Calculated properties

Formula & Space group & Case & Method & Result \\
\hline
hexagonal germanium diselenide & P63/mmc, no. 194 & - & r²SCAN+rVV10 & density of states within about 0.2 eV of the Fermi energy 0.441 states/eV per atom; ΔE (vs. P41212 phase) 325.0 meV per atom \\
orthorhombic Ba4TiRuO8 & Cmmm, no. 65 & - & HSE06 & computed band-gap energy 1.72 eV \\
tetragonal In2BiP & P-4m2, no. 115 & - & r2SCAN & elastic stiffness coefficient c44 25.87 GPa; ν_VRH 0.305; longitudinal wave velocity of the polycrystalline aggregate 3.543 km s⁻¹; transverse wave speed c_T in a polycrystalline solid 1.876 km s⁻¹; Θ_D (elastic) 197.4 K \\
CdZnTe2 & Amm2 & - & OFR2 & density of states within about 0.2 eV of the Fermi energy 0.263 states/eV per atom; Fermi-surface average of v_F 5.510 10⁵ m/s \\
Pt4NiHg & P4/mmm & - & MACE-MPA-0 (machine-learned potential) & Voigt–Reuss–Hill shear modulus 49.77 GPa; Young's modulus (Voigt–Reuss–Hill average) 138.1 GPa; elastic stiffness coefficient c11 285.1 GPa; elastic stiffness coefficient c12 141.5 GPa; elastic stiffness coefficient c13 183.4 GPa; elastic stiffness coefficient c33 246.7 GPa \\
tetragonal Co2Pt2PdNi & P4mm, no. 99 & -0.75% biaxial strain in the (001) plane & PBEsol & V/N 12.7 Å^3/atom \\
orthorhombic Sc2S2Te & Immm, no. 71 & +3% biaxial strain in the (001) plane & HSE06 & computed band-gap energy 1.85 eV \\
orthorhombic PbGe3Se2Te2 & Fmm2, no. 42 & on the lattice of Sn3PbSe2Te2 & PBEsol & computed band-gap energy 0.49 eV \\
Ag2Cu3In5 & P3m1 & - & PBEsol & V/N 19.1 Å^3/atom \\
orthorhombic RuCu3Al8 & C222, no. 21 & +3.6% biaxial strain in the (010) plane & r2SCAN & V/N 15.2 Å^3/atom \\
Nb8CuNi3In12 & R-3m & - & PBEsol & V/N 17.9 Å^3/atom \\
orthorhombic BaSe2Mo2O11 & Cmc21, no. 36 & +1.5% biaxial strain in the (010) plane & HSE06@PBE & computed minimum vertical band gap 4.264 eV \\
monoclinic NbW4Mo2 & Cm, no. 8 & +3% biaxial strain in the (001) plane & r2SCAN & density of states within about 0.2 eV of the Fermi energy 0.386 states/eV per atom; strain energy 40.06 meV per atom; average in-plane stress (σ_xx + σ_yy)/2 (tensile > 0) 13.07 GPa \\
monoclinic Pt3Ag2Cu2 & C2/m, no. 12 & - & LDA & V/N 14.1 Å^3/atom \\
tetragonal Pd5SnPb & P4/mmm, no. 123 & - & PBEsol & V/N 17.5 Å^3/atom \\
tetragonal Sc4CAs2 & I4/mmm, no. 139 & on the lattice of Sc4CSb2 & r2SCAN & average nearest-neighbor distance 2.478 Å; average distance from the As site to its 9 nearest neighbors 3.088 Å \\